Simulation summary

Task: estimate the transition-state theory on optB88-vdW//r2SCAN+rVV10 result for the reaction O-H* + Ru(chd)(CO)3 → O-Ru(CO)3(chd·H)* (Ru(chd)(CO)3 = tricarbonyl(1,3-cyclohexadiene)ruthenium) on amorphous SiO$_{2}$ film surface with an areal OH density of 4.1/nm² (1.45 nm² cell, gas at 10 Pa) (remark: r2SCAN+rVV10 missed its lab check on sticking probabilities; an approximate top, which may be no true saddle; one patch of a glass that a learned potential made; the product can fall back, so it assumes a further step that takes 1 s; the slab has a lower form).
Answer: log10 of the net rate per site in s⁻¹, ignoring competing reactions (150 °C) -5.8, log10 of the net rate per site in s⁻¹, ignoring competing reactions (250 °C) -7.6, log10 of the net rate per site in s⁻¹, ignoring competing reactions (350 °C) -8.9 and log10 of the net rate per site in s⁻¹, ignoring competing reactions (450 °C) -9.7

Task: estimate the transition-state theory on r2SCAN+rVV10 result for the reaction O-H* + Ru(EtCp)2 → O-Ru(EtCp)* + EtCpH (Ru(EtCp)2 = bis(ethylcyclopentadienyl)ruthenium) at a full inhibitor layer of (dimethylamino)trimethylsilane (bound by SiMe3(NMe2) + H* → SiC3H9* + C2H7N; 2.0 per nm²), less one molecule per cell, on β-Si3N4(0001) with 6.0 OH and 6.0 NH per nm² (1.50 nm² cell, gas at 10 Pa) (remark: not checked against measurements; from a constrained structure, not a true saddle; the slab has a lower form; with estimated vibrations).
Answer: log10 of the net rate per site in s⁻¹, ignoring competing reactions (150 °C) -15.8, log10 of the net rate per site in s⁻¹, ignoring competing reactions (250 °C) -11.9 and log10 of the net rate per site in s⁻¹, ignoring competing reactions (350 °C) -9.1